Calculated properties

4H-silicon carbide, Ti-on-Si substitution, 4H polytype, charge -1, spin 1/2, on the quasi-cubic site of Si, about C1 symmetry, nucleus: Si with 4 C at 1.83 to 1.90 Å, 3.13 Å from the atom with the most spin by DD-PBE0 on HSE06 geometries (remark: not fully relaxed; sensitive to the k-mesh; rough, as it's sensitive to the k-mesh; the isotropic part lacks core polarization) → isotropic ²⁹Si hyperfine parameter A_iso -35.5 MHz, axial component b of the ²⁹Si hyperfine tensor (A∥ = a + 2b) -1.29 MHz
diamond cubic Si (Fd-3m), As on Si's site next to Zn on Si's site, charge 0, spin 1/2, about Cs symmetry, nucleus: Si with 4 Si at 2.35 to 2.36 Å, 3.81 Å from the atom with the most spin, mean of 2 alike, the lower in isotropic coupling's size of 2 such by r2SCAN on HSE06 geometries (remark: the isotropic part lacks core polarization) → isotropic ²⁹Si hyperfine parameter A_iso -6.79 MHz, axial component b of the ²⁹Si hyperfine tensor (A∥ = a + 2b) -2.42 MHz
sinoite (disilicon dinitride oxide), complex formed by antisite N on the O sublattice and an O-site vacancy, charge +2, spin 1/2, about Cs symmetry, nucleus: Si with 1 O at 1.61 Å and 3 N at 1.70 to 1.75 Å, 4.18 Å from the atom with the most spin, mean of 2 alike by r2SCAN on HSE06 geometries (remark: the isotropic part lacks core polarization) → isotropic ²⁹Si hyperfine parameter A_iso -3.51 MHz, axial component b of the ²⁹Si hyperfine tensor (A∥ = a + 2b) -0.66 MHz
β-silicon nitride (P63/m, No. 176), Cr-on-Si substitution, charge +1, spin 1/2, about Cs symmetry, nucleus: Si with 4 N at 1.72 to 1.77 Å, 3.06 Å from the atom with the most spin by hybrid DFT (HSE06) (remark: the isotropic part lacks core polarization) → isotropic ²⁹Si hyperfine parameter A_iso -10.9 MHz, axial component b of the ²⁹Si hyperfine tensor (A∥ = a + 2b) -1.37 MHz
α-quartz silica, B-on-Si substitution, charge 0, spin 1/2, about C1 symmetry, nucleus: Si with 4 O at 1.61 Å, 4.14 Å from the atom with the most spin by PBEsol on HSE06 geometries (remark: the isotropic part lacks core polarization) → isotropic ²⁹Si hyperfine parameter A_iso -0.82 MHz, axial component b of the ²⁹Si hyperfine tensor (A∥ = a + 2b) -0.36 MHz